AgAu5Sn4Sb4 in P-1 by PET-MAD-S 1.6 (machine-learned potential) (remark: doubtful: a label or description may not fit the structure that was computed) => energy of mixing ΔE_mix (reference states: Au3Sn2Sb2 and Ag3Sn2Sb2, both in space group C2/m) -2.761 meV atom⁻¹